{"compound": "SnCuO2", "space_group": "P4mm", "system": "sheet, 3 layers", "method": "LDA", "remark": "doubtful", "work function [eV]": 4.88}
{"compound": "Ni3Sn2Sb2", "space_group": "C2/m, No. 12", "system": "(001) face, 5.0 Å slab", "method": "PBEsol", "work function [eV]": 4.54}
{"compound": "PdPtTe2", "space_group": "R3m, No. 160", "system": "(11-20) face, 8.0 Å slab", "method": "PBEsol", "work function [eV]": 4.87}
{"compound": "Ta4NbC5", "system": "(100)-cut slab, approx. thickness: 9 Å, orientation: {211} (parent cubic basis), substitution: Hf for outermost Ta", "method": "PBEsol", "work function [eV]": 3.44}